| formula | system | method | remark | initial-state Ga 1s binding-energy shift (relative to its element's mean in the defect-free film) [eV] | initial-state Ga 1s binding-energy shift (relative to the same atom without the defect) [eV] |
|---|---|---|---|---|---|
| amorphous InGaZnO4 of low density (5.24 g/cm³) | Ga atom (bonded to 4 O; 3.34 Å from the defect) at interstitial H (charge -1; as H on metal; nearest metals Zn at 1.6 Å, In at 2.0 Å, Ga at 2.9 Å, Ga at 3.1 Å and In at 3.3 Å) | DFT-r2SCAN | not checked against measurements; a learned potential made the glass; usually not the lowest form at this charge; without the cell's charged background, about 0.2 eV higher per unit of positive charge; with the core hole its sign may differ | 0.12 | -0.06 |